Compound & Symmetry & Case & Theory & Remark & Result \\
\hline
ferroelectric orthorhombic hafnium oxide & - & Sc_Hf–Si_Hf, charge 0, spin 1/2, about C1 symmetry, nucleus: Sc with 7 O at 2.03 to 2.57 Å, part of the defect, 2.57 Å from the atom with the most spin & DD-PBE0 on HSE06 geometries & a lower, rearranged state exists; the electron may be partly the host's own & net spin on the atom (in its Voronoi cell) -0.002 electrons \\
chlorine transfer to the surface (SiCl4* → SiCl3* + Cl*) on Si-terminated TaSi2(10-12) with an initial Si adatom density of 11.8 nm⁻² & - & periodic surface cell of 1.53 square nanometres & rev-vdW-DF2 & this method missed its lab check on clean surfaces' barriers; DFT didn't follow the whole path & activation barrier from the adsorbed reactant 0.53 eV; energy of the transition state relative to the gas-phase reactant 0.05 eV \\
interstitial O near the a-HfO2/a-InGa3Zn2O8 interface & - & 5.9 Å into the amorphous InGa3Zn2O8 from interface 1, bonded to 1 Ga + 1 O + 1 Zn at charge 0, bonded to 3 Ga at charge -2 & HSE06 & one site in one model; includes a wider rearrangement of the stack; the defect moves or rebonds away from this site; not converged with the cell's size; its depth differs with its charge; this method missed its lab check & effective correlation energy U (charge -1) -1.07 eV \\
a-GaZnO (Ga:Zn = 1:2) & - & O atom (bonded to 4 Zn; 3.63 Å from the defect) at an O vacancy (charge +2; the missing O was bonded to 1 Ga and 3 Zn; nearest metals Zn at 2.5 Å, Zn at 2.7 Å, Zn at 2.8 Å, Zn at 2.9 Å and Ga at 3.0 Å) & LAK on r²SCAN geometries & such values missed their lab check; a learned potential made the glass; includes a lasting rearrangement of the glass & quadrupole coupling C_Q of ¹⁷O 1.54 MHz \\
Zn4SeS3 & P-43m, cubic & O_Se, ordered structure, atoms exchanged with the bulk elements & HSE06 & not checked against measurements & formation energy with Fermi level in mid gap -0.80 eV; most stable charge with Fermi level in mid gap 0.00 e; formation energy with Fermi level at valence band top (charge 0) -0.80 eV \\
InGaZnO4 (IGZO) & P2/m, monoclinic & Hf_In–V_Ga, cation-ordered structure, In site coordinated by 6 O, average distance 2.19 Å, total magnetic moment 3 μB for q = +3 and 2 μB for q = +2 & HISS & the same atoms are lower as another defect; the spin is unsure; an unsure charge correction; such barriers missed their lab check, and real ones can be far lower & Marcus capture barrier (electron capture at charge +3) 0.52 eV; classical capture barrier from the configuration-coordinate curves (hole capture at charge +2) 0.01 eV; Marcus capture barrier (hole capture at charge +2) 0.02 eV \\
clean W(110) surface & - & one impact of a neutral 50 eV Ar atom, normal incidence, aimed at a point 0.1 Å from the middle of the widest gap between the top atoms, trajectory passing 1.57 Å and 1.73 Å from two topmost W atoms, slab at 0 K, at peak force on the projectile & r2SCAN & not checked against measurements; one trajectory, not a mean & potential energy (relative to the slab at rest and the projectile far away) 32.60 eV \\
a-InGaO (In:Ga = 1:5) & - & In atom (bonded to 6 O; 3.39 Å from the defect) at an O vacancy holding one H (charge -1; as H on metal; the missing O was bonded to 4 Ga; nearest metals Ga at 1.4 Å, Ga at 1.8 Å, Ga at 2.3 Å, Ga at 2.5 Å and Ga at 3.3 Å) & HSE06 on r²SCAN geometries & such values missed their lab check, which had only other elements; a learned potential made the glass; it may ionize in a larger cell; metals trap two of the electrons, and in HSE06 such forms are almost never as stable as charge +1 & quadrupole coupling C_Q of ¹¹⁵In -189 MHz \\
a-In-Sn-Zn-O (In:Sn:Zn = 3:1:2) containing an H_i defect & - & averaged over oxygen sites bound to 2 indium, 1 tin and 1 zinc atoms & r2SCAN & a learned potential made the glass; not checked against measurements & energy relative to the average O site (charge +1) 0.12 eV \\
amorphous oxide with a metal composition of In:Ga:Zn = 3:2:1 & - & O atom (bonded to 4 In; 3.24 Å from the defect) at an O vacancy holding one H (charge -1; as H on metal; the missing O was bonded to 3 In; nearest metals In at 1.9 Å, In at 2.0 Å, In at 2.4 Å, In at 3.0 Å and Ga at 3.5 Å) & LAK on r²SCAN geometries & such values missed their lab check; a learned potential made the glass; metals trap two of the electrons, and in HSE06 such forms are almost never as stable as charge +1 & quadrupole coupling C_Q of ¹⁷O 1.53 MHz \\
a-InGaO (In:Ga = 1:1) & - & O atom (bonded to 2 In and 2 Ga; 2.59 Å from the defect) at an O vacancy (charge +2; the missing O was bonded to 1 In and 2 Ga; nearest metals Ga at 2.2 Å, Ga at 2.3 Å, In at 2.5 Å, Ga at 2.8 Å and Ga at 3.6 Å) & r2SCAN & not checked against measurements; a learned potential made the glass; without the cell's charged background, about 0.2 eV higher per unit of positive charge; with the core hole its sign may differ & initial-state O 1s binding-energy shift (relative to its element's mean in the defect-free film) 1.29 eV; initial-state O 1s binding-energy shift (relative to the same atom without the defect) 0.61 eV \\
MoP (molybdenum phosphide) & P-6m2, hexagonal & vacancy-assisted Ge migration, substitutional on the P site, paired with V_P & r2SCAN & not checked against measurements & solute-vacancy binding energy (positive if they attract) 0.01 eV \\
hydroxylated (0001) slab of wurtzite ZnO (bridging OH: 5.6 nm⁻²) & - & surface Zn atom (bonded to 4 O; 1.3 Å below the adsorbate-free surface's top heavy atom; one of 2 alike) beside intact adsorbed H2O2, adsorbed at an areal density of 0.92/nm² & r²SCAN ΔSCF on r²SCAN+rVV10 geometries & the slab has an unscreened polarization field; the slab's own field lowers the top's lines by roughly 0.2 eV against the substrate's; at best metastable, as a reacted form is lower; a bond of the surface opens & core-level Zn 2p3/2 binding-energy shift (relative to the substrate's own line) 0.62 eV; initial-state part of the Zn 2p3/2 shift (relative to the substrate's own line) 0.41 eV \\
amorphous In-Zn oxide (In:Zn = 1:2) & - & In atom (with a share of the trapped electrons; neighbours O at 2.13, 2.15, 2.31 and 2.49 Å; nearest metal Zn at 2.71 Å; 1.71 Å from the defect) at an O vacancy with one H 3.9 Å away (charge -1; as H on metal; the missing O was bonded to 1 In and 3 Zn; the metals nearest to the vacant site are In at 1.7 Å, Zn at 1.8 Å, In at 2.4 Å, In at 2.5 Å and Zn at 3.2 Å) & HSE06 on r²SCAN geometries & such values missed their lab check, which had only other elements; a learned potential made the glass; it may ionize in a larger cell; metals trap two of the electrons, and in HSE06 such forms are almost never as stable as charge +1; includes a lasting rearrangement of the glass; the sign means little, as η is near 1 & quadrupole coupling C_Q of ¹¹⁵In -264 MHz; field-gradient asymmetry η 0.93 \\
gas-phase dissociative electron attachment e⁻ + VCl3(NMe2) → VCl2(NMe2) + Cl⁻ & - & - & CCSD(T)//ωB97X-D3(BJ) & not checked against measurements; some of this molecule's thresholds have a large triples correction; spin-contaminated & thermochemical threshold energy at 0 K 0.01 eV \\
corundum (alumina) & - & Hf_Al–Y_Al, energetically preferred configuration in each charge state & DD-r²SCAN & the supercell may bias an open shell's anisotropy; not checked against measurements & slope of the formation energy with tensile biaxial strain in the (001) plane (charge 0) -856 meV/%; slope of the formation energy with tensile strain under uniaxial stress along [100] (charge 0) -302 meV/% \\